compound; space group; system; method; result
ZrPt₂S₂Se₄; P3m1, trigonal; -; rVV10; "density of states within about 0.2 eV of the Fermi level 0.142 states/eV per atom; shear modulus (Hill average) 27.78 GPa; Young's modulus (Hill average) 69.28 GPa; elastic constant C11 140.9 GPa; elastic constant C12 40.95 GPa; elastic constant C13 22.22 GPa"
fluorite-type nickel disilicide; -; +1.5% (110) biaxial strain; DFT (LDA); "density of states within about 0.2 eV of the Fermi level 0.302 states/eV per atom; mean Fermi velocity 6.659 10⁵ m/s; energy relative to the unstrained cell 4.516 meV/atom; mean in-plane stress, positive in tension 3.689 GPa"
MgScCuZn; F-43m; -; WC; "density of states within about 0.2 eV of the Fermi level 0.533 states/eV per atom; mean Fermi velocity 5.356 10⁵ m/s"
Tl2Ga2AlSb5; R3m; -; hybrid DFT (HSE06); density of states within about 0.2 eV of the Fermi level 0.024 states/eV per atom